* MgYCuP2 (#156), (11-20) facet, 16.0 Å film: r²SCAN+D3(BJ) electron affinity χ 3.16 eV
* Ba2PN3 (P-1), (001) surface, 12.5 Å film: PBEsol electron affinity χ 1.55 eV